Within RPBE ΔSCF on r²SCAN+rVV10 geometries, a surface Ni atom (bonded to 4 Si, and to C and Zn of the adsorbate; 0.2 Å above the adsorbate-free surface's top heavy atom) beside reacted ZnMe2 (split into CH3Zn (on Ni and Si) and CH3 (on Si)) on bare Pnma-NiSi(010) (shortest cell edge along b) (coverage 0.89 per nm²) (remark: its lab check passed, but had no case like this; the thin slab distorts; the surface is metastable, as it has a lower form; other products may be lower) is found to have a ΔBE(Ni 2p3/2) vs. the substrate peak of -0.76 eV.